First-principles data

Ge1 S2 Sb2 Te2 (R3m, no. 160); LDA; lowest zone-center optical phonon frequency (negative if imaginary) 39.38 cm-1
C2 Ge1 Sc6 Si1 (Fm-3m, no. 225), +1.6% biaxial strain parallel to (001), zero out-of-plane strain; r2SCAN; lowest zone-center optical phonon frequency (negative if imaginary) 75.47 cm-1